Calculated properties

With rev-vdW-DF2//r2SCAN+rVV10, we obtain for the reaction Sc* + 3 F* + 2 CO(g) → Sc vacancy + ScF3(CO)2(g) at a top Sc atom (originally bonded to 5 F) on ScF3(100) at its fivefold site (1.62 nm² cell) (remark: not checked against measurements; the vacancy's form may be peculiar to r2SCAN+rVV10) an overall reaction energy per atom removed of 4.01 eV.

Calculations on Si-Si bond cleavage in SiH2(OH)-Si(OH)3 (a cluster model of silicon) by HF in aqueous solution (3 further explicit waters, etchant at 1 mol/L, associative path) with DLPNO-CCSD(T)/CBS//B3LYP-D4 plus ωB97M-V/SMD solvation (remark: this method missed its lab check) yield a Gibbs energy change ΔG for forming the prereaction complex from the separated reactants at 25 °C of 18.7 kJ mol⁻¹, a Gibbs free energy of the first transition state (Si-F bond formation and 2 H transfers) relative to the separated reactants at 25 °C of 90.4 kJ mol⁻¹, a G_rel of the 1st intermediate (adduct, T = 25 °C, referenced to separated reactants) of 61.2 kJ mol⁻¹, a Gibbs free energy of TS2 (Si–Si bond cleavage) relative to the separated reactants at 25 °C of 97.5 kJ mol⁻¹, a Gibbs free energy of the second intermediate (bond cleaved, new group on the central atom) relative to the separated reactants at 25 °C of 85.0 kJ mol⁻¹ and a free energy of the product complex with respect to the isolated reactants at 25 °C of -120.5 kJ mol⁻¹.

Calculations on one impact of a neutral 8 eV He atom on bare W(100) (incident along the normal, on a line that passes 0.55 Å from W at the top and 1.49 Å from W 1.5 Å below the top, slab at 0 K, depths below the host's highest atom, negative above it) with r2SCAN molecular dynamics (remark: one trajectory, not a mean) yield a projectile KE after 20.4 fs of 6.70 eV, a projectile KE after 24 fs of 7.13 eV, a projectile KE after 27.4 fs of 7.40 eV, a projectile KE after 30.9 fs of 7.51 eV and a projectile KE after 34.3 fs of 7.55 eV.

Calculations on the gas-phase dissociative electron attachment e⁻ + SnMe(NMe2) → Sn(NMe2)⁻ + CH3 with r2SCAN-D4//ωB97X-D3(BJ) (remark: not checked against measurements) yield a 0 K thermochemical threshold energy of 1.48 eV.

Calculations on the point defect Co_i in cobalt disilicide (Fm-3m) with DFT-r2SCAN (remark: not checked against measurements; the vibrations may not be converged with the k-points) yield a Vineyard prefactor of 0.87 THz.

With scalar-relativistic ωB97M-V, we obtain for an isolated pair of neutral Sr and Y atoms (lowest electronic state found, relative to the separate atoms) (remark: not checked against measurements) an interatomic potential at 0.7 Å of 740.7 eV, an interatomic potential at 0.8 Å of 471.5 eV, an interatomic potential at 0.9 Å of 310.4 eV, an interatomic potential at 1 Å of 207.9 eV, an interatomic potential at 1.1 Å of 141.8 eV and an interatomic potential at 1.2 Å of 97.08 eV.

Calculations on a C atom (bonded to 3 H and C; one of 2 alike) of gaseous methoxo(methyl)bis(methylcyclopentadienyl)hafnium (Hf(MeCp)2Me(OMe)) (isolated molecule) with PBEsol ΔSCF on r2SCAN+rVV10 geometries (remark: its lab check passed, but lacked some of these elements) yield an EB(C 1s) (E_vac = 0, calibrated to one experimental line) of 290.45 eV and a C 1s binding energy shift relative to C bonded to 4 H in gas-phase CH4 of -0.39 eV.

Calculations on a single Ru adatom on one layer of pseudomorphic Mo on Ta(110) with transition-state theory on RPBE with r2SCAN+rVV10's prefactor (remark: not checked against measurements; the added element's arrangement is assumed; the prefactor is assumed, and may be tenfold off) yield a site-exchange rate per path with a top-layer atom, 25 °C of 6.6e-07 s⁻¹, a site-exchange rate per path with a top-layer atom, 100 °C of 0.0036 s⁻¹, a site-exchange rate per path with a top-layer atom, 250 °C of 65 s⁻¹ and a site-exchange rate per path with a top-layer atom, 400 °C of 15000 s⁻¹.

With DFT (LDA), we obtain for anatase-type TiO2 with 3 Sc on the Ti sublattice and 1 Sc in interstitial positions per 16 formula units (lowest arrangement found, stress-free) (remark: the same calculation in r2SCAN+rVV10 missed its lab check; the rutile cell can't hold a distortion that may lower it; these methods wrongly put other TiO2 phases below rutile) a relative phase energy E − E(rutile) of -13.6 meV per formula unit.

Calculations on the reaction Si-N + NH3 → Si-NH2 + H-N of one molecule with one Si-N bond in a-SiCN:H with 21 at.% H (modeled as Si46N32C26H28) (at one 1.73 Å bond picked as typical, with the attacked Si bonded to 1 H, 2 N and 1 C, and the leaving N to 3 Si at angles of 123° and 126° to the bond) with r2SCAN+rVV10 (remark: this method missed its lab check on reaction energies; the glass is a bond-switching model; other bonds change too; this glass's gap and easiest reactions may be those of defects; the attacked bond doesn't fully break) yield a reaction energy relative to the gas-phase molecule and the pristine glass (negative = exothermic) of 1.64 eV.

With HSE06 (partly with r2SCAN force constants) + T-matrix and Boltzmann transport, we obtain for the point defect Cl_N in wurtzite gallium(III) nitride (charge +2, no free-carrier scattering, 1e20 defects/cm³) (remark: the same calculation in r2SCAN missed its lab check on dopants that give free carriers; the defect's scattering is probably a little low) a mean inverse phonon lifetime at 1 THz from defect-induced force-constant changes alone of 0.053 ns⁻¹, a mean inverse phonon lifetime at 1.5 THz from defect-induced force-constant changes alone of 0.31 ns⁻¹, a mean inverse phonon lifetime at 2 THz from defect-induced force-constant changes alone of 1.2 ns⁻¹, a mean inverse phonon lifetime at 3 THz from defect-induced force-constant changes alone of 24 ns⁻¹, a mean inverse phonon lifetime at 4 THz from defect-induced force-constant changes alone of 91 ns⁻¹ and a mean inverse phonon lifetime at 6 THz from defect-induced force-constant changes alone of 74 ns⁻¹.

Calculations on gaseous IrCl(cod) (cod: 1,5-cyclooctadiene) with PBE0-D3(BJ) yield a permanent dipole moment of 4.38 D, an ε_HOMO of -6.33 eV, a computed energy difference between the LUMO and the HOMO of 4.27 eV, an E_ZPVE of 484.7 kJ mol⁻¹, an absolute entropy at 298 K (standard state) of 414 J/(mol K) and a strongest infrared absorption peak, harmonic wavenumber of 3030 1/cm.